Simulation summary

formula & space group & theory & Eg (HSE06) [eV] & measured \\
\hline
orthorhombic MgMoTeO6 & P2_12_12, No. 18 & HSE06 & 4.19 & - \\
rhombohedral TlBiTe2 & R-3m, No. 166 & HSE06 & 0.67 & - \\
SrSnSe2 & C2/c & HSE06 & 1.12 & - \\
RhSe3 & C2/m & HSE06 & 0.00 & RhSe3 (phase not stated): optical gap 0.7 eV (298 K) \\
orthorhombic LiCuS4 & Pna2_1, No. 33 & HSE06 & 0.00 & - \\
rhombohedral InCrO3 & R3c, No. 161 & HSE06 & 3.46 & - \\
monoclinic Tl2PbHfSe4 & C2/c, No. 15 & HSE06 & 1.03 & - \\
tetragonal Bi2O2Te & I4/mmm, No. 139 & HSE06 & 0.33 & - \\
cubic Na3SbSe3 & P2_13, No. 198 & HSE06 & 2.75 & - \\
cubic Cs2CrCl6 & Fm-3m, No. 225 & HSE06 & 1.41 & - \\
trigonal K2MgSnI6 & P312, No. 149 & HSE06 & 3.52 & - \\